DFT results

A 2D sheet of SnHfS2Se2 (-1% in-plane uniaxial strain perpendicular to the shortest lattice vector) was studied in r2SCAN meta-GGA (remark: doubtful), where its IP equals 6.33 eV.
A 2D sheet of MoWTe4 was studied in HSE06 hybrid DFT, where its IP equals 5.10 eV.
A 2D sheet of ScSbSeTe2 (uniaxial strain of +1% parallel to the shortest primitive vector, no Poisson relaxation) was studied in DFT (PBE) (remark: doubtful: the k-points may have missed a band edge, or a crossing of bands), where its IP equals 5.82 eV.
A sheet of WMoS3Se (-1.6% uniaxial strain in its plane, at right angles to a shortest lattice vector) was studied in DFT-LDA (remark: doubtful), where its IP equals 6.12 eV.
A 2D sheet of AlB3N2P2 (biaxial strain ε_∥ = -3%) was studied in DFT (PBE) (remark: doubtful), where its IP equals 4.79 eV.
A 2D sheet of SnZrS4 (+1.6% in-plane uniaxial strain perpendicular to the shortest lattice vector) was studied in rev-vdW-DF2, where its IP equals 6.69 eV.
Within HSEsol, a sheet of NiIBr (+2% biaxial strain in its plane) (remark: doubtful) is found to have an IP of 6.23 eV.
A sheet of HfTiAs2Br2 (+4% biaxial strain in its plane) was studied in PBE+U (remark: doubtful), where its IP equals 5.42 eV.
A 2D sheet of Sn3CaO4 was studied in rVV10 (remark: doubtful), where its IP equals 5.24 eV.
Within r2SCAN meta-GGA, a sheet of SrBi2Te4 is found to have an IP of 5.81 eV.
A sheet of HfSSe (+1.6% uniaxial strain along a shortest lattice vector) was studied in DFT (PBE), where its IP equals 5.79 eV.
A sheet of ZrSe2 was studied in RPBE, where its IP equals 5.58 eV.